A surface Zn atom (bonded to 3 O, and to Cl of the adsorbate; 1.7 Å below the adsorbate-free surface's top heavy atom) beside reacted BCl3 (split into BCl2 (on O and Zn) and Cl (on Ga)) on pristine surface of amorphous InGaZnO4 (surface coverage 0.86 nm⁻²) was studied in HSE06 ΔSCF on r2SCAN+rVV10 geometries (remark: its lab check passed, but had no case like this; one small patch, and a learned potential made the glass; its calibration, in a metal, may not carry over; other products may be lower), where its core-level Zn 2p3/2 binding energy (from the vacuum level of the adsorbate-free surface, calibrated to one measured line) equals 1027.84 eV.

Within r2SCAN ΔSCF on r2SCAN+rVV10 geometries, a surface Zn atom (bonded to 4 O, and to N of the adsorbate; 0.7 Å below the adsorbate-free surface's top heavy atom) beside the adsorbed product of the step O-H* + Sn(NMe2)4 → O-Sn(NMe2)3* + HNMe2 on hydroxylated wurtzite ZnO(0001), with 5.6 bridging OH per nm² (coverage 0.92 per nm²) (remark: its lab check passed, but had no case like this; the slab has an unscreened polarization field; the slab's own field lowers the top's lines by roughly 0.2 eV against the substrate's; its calibration, in a metal, may not carry over; the product may have lower forms) is found to have a core-level Zn 2p3/2 binding energy (from the vacuum level of the adsorbate-free surface, calibrated to one measured line) of 1024.16 eV.

A Zn atom (in C6H18HfN3OZn; bonded to O and N, and to 2 O of the surface) of the adsorbed product of the step Zn-O-H* + Hf(NMe2)4 → Zn-O-Hf(NMe2)3* + HNMe2 (earlier: ZnMe2 binds at O-H and loses Me as CH4, then H2O replaces the grafted group's Me with OH, releasing CH4) on low-cristobalite SiO2 (101) facet terminated by single silanols at 4.9/nm² (surface coverage 0.61 nm⁻²) was studied in PBEsol ΔSCF on r2SCAN+rVV10 geometries (remark: its lab check passed, but had no case like this; its calibration, in a metal, may not carry over; the product may have lower forms), where its core-level Zn 2p3/2 binding energy (from the vacuum level of the adsorbate-free surface, calibrated to one measured line) equals 1027.34 eV.